{"formula": "reaction AlBr* → Al* + Br* on Al-terminated γ-TiAl(110)", "xc": "rev-vdW-DF2", "Al-Br separation at the saddle point for the dissociating bond [Å]": 3.62, "magnitude of the imaginary frequency at the transition state in the rigid-slab approximation [1/cm]": 34, "total net Bader charge of the adsorbed species in the TS geometry [e]": -1.04, "zero-point energy correction to the forward activation energy [eV]": -0.02}